formula, space group, theory, CIELAB lightness L*, a*, b*, chroma C*
rhombohedral Zr₂PS, R3m, r2SCAN, 80, -2, 18, 19
orthorhombic Sr₃CaMg₃, Cmmm, r2SCAN, 80, 5, 5, 7
cubic ZrIrPdSn, F4̄3m, r2SCAN, 74, -1, 4, 4
orthorhombic Mg₁₄ZnSn, Amm2, r2SCAN, 95, 0.00, 0.00, 0.00
tetragonal BaRhAsF, P4/nmm, r2SCAN, 66, -2, 8, 9
monoclinic Pd₈SbAs₂, C2/m, r2SCAN, 77, -1, 8, 8
orthorhombic CaYPt₂, Pmn2₁, r2SCAN, 75, 4, 2, 4
V6MnNi, Pm-3, r2SCAN, 85, 0.00, 7, 7